Simulation summary

Task: estimate the HISS result for VPt2S4Te2 (space group C2/m) (remark: doubtful).
Answer: near-Fermi-level density of states (DOS, window half-width ≈ 0.2 eV) 0.202 states/eV per atom and spin polarization around the Fermi energy 9.65 %

Q: What does rVV10 give for the (100) face of CeAu4Zn2 intermetallic (space group I4/mmm) (6.9 Å thick film)?
A: The near-Fermi-level density of states (DOS, window half-width ≈ 0.2 eV) is 1.261 states/eV per atom, the spin polarization around the Fermi energy is 67.16 % and the highest spin magnetic moment among all atomic sites is 0.942 Bohr magnetons.

Task: estimate the HSE06 result for the (110) face of Ca3CuN2O (space group P4/mmm) (12.3 Å thick film).
Answer: near-Fermi-level density of states (DOS, window half-width ≈ 0.2 eV) 0.309 states/eV per atom

Task: estimate the r²SCAN+SOC result for the (001) face of La2IrRhB2N2 (space group P-4m2) (22.5 Å thick film).
Answer: near-Fermi-level density of states (DOS, window half-width ≈ 0.2 eV) 0.211 states/eV per atom

Task: estimate the optB86b-vdW result for a (100) film of Pd8SbTe2 (≈7-Å-thick layer, indices in the ordered crystal's lattice basis).
Answer: near-Fermi-level density of states (DOS, window half-width ≈ 0.2 eV) 0.396 states/eV per atom

Q: What does PBEsol give for the (001) surface of Ti2VGe6 (space group C222) (13.4 Å film)?
A: The near-Fermi-level density of states (DOS, window half-width ≈ 0.2 eV) is 0.682 states/eV per atom.

Task: estimate the PBEsol result for the (010) surface of V6Mo2Mn (space group C2/m) (8.5 Å film).
Answer: near-Fermi-level density of states (DOS, window half-width ≈ 0.2 eV) 1.083 states/eV per atom

Task: estimate the HSE06 result for Ti3Mo2Al intermetallic (space group P4/mmm).
Answer: near-Fermi-level density of states (DOS, window half-width ≈ 0.2 eV) 0.728 states/eV per atom

Task: estimate the r2SCAN result for the (110) face of tantalum ruthenium oxide TaRuO4 (space group I41md) (7.2 Å thick film).
Answer: near-Fermi-level density of states (DOS, window half-width ≈ 0.2 eV) 0.307 states/eV per atom, spin polarization around the Fermi energy -97.68 % and highest spin magnetic moment among all atomic sites 0.758 Bohr magnetons

Q: What does HISS give for Sc4RuPd3 intermetallic (space group P4/mmm)?
A: The near-Fermi-level density of states (DOS, window half-width ≈ 0.2 eV) is 0.450 states/eV per atom.

Q: What does r²SCAN+rVV10 give for the (010) face of VCr5 intermetallic (space group Cmmm) (18.0 Å thick film)?
A: The near-Fermi-level density of states (DOS, window half-width ≈ 0.2 eV) is 0.644 states/eV per atom.

Task: estimate the vdW-DF-cx result for the (110) surface of PdNiZnIn (space group F-43m) (10.9 Å film).
Answer: near-Fermi-level density of states (DOS, window half-width ≈ 0.2 eV) 0.505 states/eV per atom